When AlZr3N2 (P63/mmc) is calculated with DFT-r2SCAN, the ΔE$_{f}$ is -1.4 eV/atom.
When Ca$_{3}$Rh$_{7}$B$_{2}$ (R-3m, rhombohedral) is calculated with DFT-r2SCAN, the modulus of elasticity in shear is 57 GPa and the elastic modulus is 151 GPa.
When BaSr$_{8}$Ca$_{4}$ (I4/m, tetragonal) is calculated with DFT-r2SCAN, the modulus of elasticity in shear is 7 GPa and the elastic modulus is 17 GPa.
We ran DFT-r2SCAN on Nb$_{3}$Mo$_{13}$(11-23) (R-3m, rhombohedral) and found that its E$_{surf}$ is 3.3 J/m2.
When HgZn$_{2}$Se$_{3}$ (Cc, monoclinic) is calculated with DD-RSH-CAM with spin-orbit coupling, the computed energy gap is 1.8 eV.
We ran DFT-r2SCAN on CaTm3Mn4Si4 (P4mm) and found that its ΔE$_{f}$ is -0.6 eV/atom.
When AgCdGaTe$_{3}$ (I-42d, tetragonal) (temperature: 300, grain: 20) is calculated with Boltzmann equation in r2SCAN+rVV10, the mean κ$_{lat}$ at T = 300 K obtained by solving the phonon Boltzmann equation with r2SCAN force constants is 1.54 W/m·K, the minimum principal component of κ$_{ph}$(300 K) from the BTE at the r²SCAN level is 1.41 W/m·K, the κ$_{ph}$ anisotropy ratio (max/min, 300 K, r2SCAN-BTE) is 1.14, the mean fractional phonon linewidth at T = 300 K from r²SCAN Boltzmann transport calculations is 3.36 %, the relative coherence contribution to the lattice thermal conductivity at 300 K (BTE, r2SCAN) is 9.30 % and the average κ$_{lat}$ (r2SCAN+vdW, 300 K, grain size 20 nm) is 0.576 W/m·K.
We ran MPB, on r2SCAN with the gap of HSE06 on Cd$_{4}$ZnSe$_{5}$ (I-4, tetragonal) and found that its smallest distance between the centers of two waveguides for 1550 nm light is 1610 nm.
We ran r2SCAN+rVV10 on La2GaTe (Cmcm) and found that its calculated density is 6.35 g/cm3, its energy above the lowest-energy combination of other phases is 36 meV per atom, its cohesive energy per atom is 4.75 eV/atom and its DOS(E$_{F}$) is 0.34 per eV per atom.
We ran r2SCAN+rVV10 on Ca$_{3}$LaIn$_{4}$ (R-3m, rhombohedral) and found that its width of the photon-energy range with indefinite permittivity is 0.00 eV, its C*$_{ab}$ is 1, its CIE 1976 lightness (L*) is 83, its a* is -1, its color coordinate b* is -1 and its lowest plasma energy E$_{p}$ over electric-field directions is 4.31 eV.
When Ba$_{5}$SbI$_{4}$(001) (I4/m, tetragonal) is calculated with DFT-r2SCAN, the WF is 1.7 eV.
When YTa$_{2}$N$_{4}$ (Pnma, orthorhombic) is calculated with DFT-r2SCAN, the ΔE$_{f}$ is -1.5 eV/atom.